Computed values

| crystal | space group | case | theory | remark | result |
|---|---|---|---|---|---|
| amorphous mixed oxide of indium, gallium and zinc in the atomic proportions 2:1:1 | - | Ga atom (bonded to 4 O; 3.88 Å from the defect) at an O vacancy holding one H (charge -1; as H on metal; the missing O was bonded to 3 In and 1 Ga; nearest metals In at 1.8 Å, In at 2.4 Å, Ga at 2.6 Å, In at 3.5 Å and In at 3.6 Å) | r²SCAN | not checked against measurements; a learned potential made the glass; it may ionize in a larger cell; metals trap two of the electrons, and in HSE06 such forms are almost never as stable as charge +1; includes a lasting rearrangement of the glass; without the cell's charged background, about 0.2 eV higher per unit of positive charge; with the core hole its sign may differ | initial-state Ga 1s binding-energy shift (relative to its element's mean in the defect-free film) 0.23 eV; initial-state Ga 1s binding-energy shift (relative to the same atom without the defect) 0.04 eV |
| Pca2_1 ZrO$_{2}$ (101) slab in vacuum (8 cation layers) | - | polarization axis c, -1.5% applied biaxial strain, adsorbate-free, faces identified by their as-cleaved polarity | r²SCAN+rVV10 | not checked against measurements | energy of the equally strained crystal that it was cut from relative to the bulk monoclinic (P21/c) phase without strain 53.3 meV per cation |
| Rh$_{2}$Ge | Pnma | r2SCAN cell and atomic positions, with c > a > b | PBEsol + Boltzmann transport with a constant mean free path | the same calculation in r2SCAN missed its lab check | ordinary weak-field Hall coefficient at 295 K (negative if electron-like) (field along a) 1.51 ×10⁻¹⁰ m³/C; ordinary weak-field Hall coefficient at 295 K (negative if electron-like) (field along b) -1.18 ×10⁻¹⁰ m³/C; ordinary weak-field Hall coefficient at 295 K (negative if electron-like) (field along c) -3.83 ×10⁻¹⁰ m³/C; ordinary weak-field Hall coefficient at 295 K (negative if electron-like) (averaged over directions) -1.16 ×10⁻¹⁰ m³/C |
| Si–Ge oxidation by H$_{2}$O$_{2}$(aq) in SiGe modeled as the SiH$_{2}$(OH)-Ge(GeH$_{3}$)$_{3}$ cluster | - | 1 M etchant, +3 explicit H2O, multi-step oxidation | ωB97M-V/C-PCM//B3LYP-D4 | this method missed its lab check; ωB97M-V's barriers for Ge and SiGe are far above those from measured etch rates | Gibbs energy barrier at 25 °C (largest rise from the reactants or any minimum reached first) 97.4 kJ/mol; log10 of the Eyring rate per bond in s⁻¹ (25 °C, 1 mol/L of etchant) -4.3 |
| gas-phase oxidative addition MoCp2 + SiH2Cl2 → MoH(SiHCl2)Cp2 | - | - | transition-state theory with Eckart tunneling on r²SCAN-D4//ωB97X-D3(BJ) | the same calculation in ωB97M-V missed its lab check on rates; needs a change of spin, so may be far slower; may be far slower at low pressure | log10 of the rate constant in cm³ molecule⁻¹ s⁻¹ (100 °C, triplet path, high-pressure limit) -14.9; log10 of the rate constant in cm³ molecule⁻¹ s⁻¹ (200 °C, triplet path, high-pressure limit) -14.9; log10 of the rate constant in cm³ molecule⁻¹ s⁻¹ (300 °C, triplet path, high-pressure limit) -14.9; log10 of the rate constant in cm³ molecule⁻¹ s⁻¹ (400 °C, triplet path, high-pressure limit) -14.9 |
| CHCC* dissociation to CCC* + H* on the NiSi(111) surface exposing both Ni and Si | - | - | RPBE//rev-vdW-DF2 | not checked against measurements | reaction energy (each species adsorbed separately) 0.69 eV |
| amorphous gallium zinc oxide (Ga:Zn = 1:2 in atomic ratio) with interstitial oxygen | - | incorporated as peroxide when the defect charge is 0, one O forming bonds of 1.92 and 2.08 Å to Zn, the other of 1.88 Å to Ga and 2.03 Å to Zn | HSE | a learned potential made the glass; not checked against measurements, and a related check on crystals missed; one site in one model; includes a lasting rearrangement of the glass | transition level above valence band (0/-2) 1.19 eV |
| methylated a-SiO$_{2}$ slab modeling SiOCH, bearing 2.8 Si-CH$_{3}$ groups and 1.4 OH groups per nm² | - | reaction [C2H3O2]* + Ru(dmpd)2 → dmpd* + [C2H3O2]Ru(dmpd) (Ru(dmpd)2 = bis(2,4-dimethylpentadienyl)ruthenium) at a full inhibitor layer of acetic acid (bound by AcOH + OH* → C2H3O2* + H2O; 0.7 per nm²), surface cell area 1.45 nm², p = 10 Pa | transition-state theory on rev-vdW-DF2//r²SCAN+rVV10 | not checked against measurements; a higher saddle may lie on the way; a spectator ligand has slipped on or left its metal; from a constrained structure, not a true saddle; one patch of a glass that a learned potential made; the by-product is still bonded; the slab may have a lower form; with estimated vibrations | log10 of the net rate per site in s⁻¹, ignoring competing reactions (150 °C) -37.9; log10 of the net rate per site in s⁻¹, ignoring competing reactions (250 °C) -30.8; log10 of the net rate per site in s⁻¹, ignoring competing reactions (350 °C) -26.0 |
| CaTiO$_{3}$ with the ilmenite structure | - | space group R-3, zero stress | r²SCAN+rVV10 | not checked against measurements; the ilmenite-type cell's phonons weren't tested | shortest lattice constant 5.272 Å; middle lattice constant 5.272 Å; longest lattice constant 14.932 Å; volume per formula unit 59.91 Å³; largest displacement from an ideal site 0.08 Å |
| InPtLa | P-62m | cell and coordinates from the r²SCAN meta-GGA | r²SCAN + SOC | - | product ρλ of resistivity and mean free path (constant mean free path, along a) 29.9 ×10⁻¹⁶ Ω m²; product ρλ of resistivity and mean free path (constant mean free path, along c) 13.8 ×10⁻¹⁶ Ω m²; product ρλ of resistivity and mean free path (constant mean free path, from the conductivity's mean over directions) 21.5 ×10⁻¹⁶ Ω m² |
| gas-phase dissociative ionization e⁻ + CpH → Cp + H⁺ + 2 e⁻ | - | parent molecule: cyclopentadiene | r²SCAN-D4//ωB97X-D3(BJ) | - | thermochemical threshold energy at 0 K 16.86 eV |
| amorphous indium zinc oxide (In:Zn = 1:5 in atomic ratio) with interstitial oxygen | - | at a site where it rests at charge 0 as a peroxide ion, with O bonded to Zn at 1.99 Å, In at 2.21 Å, and O bonded to Zn at 2.03 Å, In at 2.20 Å, In at 2.47 Å, Fermi level at the conduction band minimum, against ½O2 | HISS | a learned potential made the glass; not checked against measurements, and a related check on crystals missed; a single hole may be bound too weakly; one site in one model; includes a lasting rearrangement of the glass | formation energy (charge -1) 0.10 eV |
| amorphous In-Zn-O with In:Zn = 2:1 | - | In atom (bonded to 6 O at 2.11 to 2.28 Å), sample 2, generated by quenching, no defect introduced | HSE06 on r²SCAN geometries | such values missed their lab check, which had only other elements; a learned potential made the glass | quadrupole coupling C_Q of ¹¹⁵In 69 MHz |
| freestanding (100)-oriented film of θ-phase Al$_{2}$O$_{3}$ (C2/m, 6 cation layers thick) | - | planes indexed in a 11.8 × 2.9 × 5.6 Å lattice, strained by +2% along both in-plane axes, bare surfaces | r²SCAN+rVV10 | not checked against measurements | effective coordination number in cation layer 1 (counted from the surface, mean of both faces) 4.4; effective coordination number in cation layer 2 (counted from the surface, mean of both faces) 4.9; effective coordination number in cation layer 3 (counted from the surface, mean of both faces) 4.9 |
| Mo/graphene (single adatom) | - | - | transition-state theory on r²SCAN+rVV10 | this method missed its lab check on barriers; functionals disagree on its spin; only a scale, as the barrier is under 3 kT | rate per path of hopping in the easiest direction (25 °C) 3.4e+11 s⁻¹; rate per path of hopping in the easiest direction (100 °C) 3.6e+11 s⁻¹; rate per path of hopping in the easiest direction (250 °C) 3.9e+11 s⁻¹; rate per path of hopping in the easiest direction (400 °C) 4.1e+11 s⁻¹ |
| Langmuir–Hinshelwood step cyclo[CH(O)CH$_{2}$CH$_{2}$CHCHCH](a) + O(a) → cyclo[CCHCH(O)CH$_{2}$CH$_{2}$CH](a) + OH(a) over Ru(0001) | - | - | optB88-vdW//rev-vdW-DF2 | not checked against measurements | reaction energy (each species adsorbed separately) 0.81 eV |
| dimolybdenum nitride | I4$_{1}$/amd | - | r²SCAN | not checked against measurements | bulk ballistic conductance per area at 300 K (along [100]) 0.922 ×10¹⁵ S/m² |
| O vacancy in amorphous In–Ga–O with a cation ratio In:Ga of 2:1 | - | simulation cell of 180 atoms, sample ID 5, Fermi level at the conduction band bottom, energies vs. ½O$_{2}$ | DD-PBE0 | a learned potential made the glass; not checked against measurements; corrected for the glass's own relaxation | lowest formation energy plus long-range migration barrier (charge +2) 2.84 eV |
| Si0.5Ge0.5(100), with OH on each dimer's Si and H on its Ge, on alternate sides of the row | - | band of the Ge-H stretch of GeH bonded to three Si (one mode per cell), computational cell 1.2 nm² in area | GGA-PBEsol | not checked against measurements; one random arrangement of the alloy | infrared intensity (per cell, field normal to the surface) 14 km/mol |
| gas-phase electron-impact dissociative ionization e + SiHFCl → SiHCl⁺ + F + 2e | - | - | B2GP-PLYP-D3(BJ)//ωB97X-D3(BJ) | not checked against measurements | thermochemical threshold energy at 0 K 14.16 eV |
| single Ir adatom on free-standing pristine monolayer 1H-WSe$_{2}$ under 4% biaxial tensile strain | - | at the first-order saddle point of the penetration path | r²SCAN+rVV10 | - | deformation energy of the sheet 0.90 eV |
| the gas-phase ion-pair formation e⁻ + Ti(iPr)Cl3 → TiCl3⁻ + iPr⁺ + e⁻ | - | - | ωB97M-V//ωB97X-D3(BJ) | not checked against measurements; far from the other functionals | thermochemical threshold energy at 0 K 6.94 eV |
| La$_{2}$O$_{3}$ with an amorphous structure | - | reaction La-O + HF → La-F + H-O of one molecule with one La-O bond, single reaction site picked for a low TS: breaking bond 2.36 Å, first shell of attacked La 6 O, first shell of leaving O 3 La, angles to the bond at leaving atom 106° and 106° | PBE0-D3(BJ) on r²SCAN+rVV10 geometries | a learned potential made the glass; the molecule falls apart with no barrier; the attacked bond doesn't fully break | computed gap of the cell at Γ (in the product) 5.57 eV |
| bare Cu(111) | - | Cl atom (bonded to P; one of 3 alike) of intact adsorbed PCl3, coverage 1.14 per nm² | PBEsol ΔSCF on r²SCAN+rVV10 geometries | not checked against measurements; at best metastable, as a reacted form is lower | core-level Cl 2p3/2 binding-energy shift (relative to Cl bonded to P in gaseous PCl3, after adding the adsorbate-free surface's work function) -2.23 eV |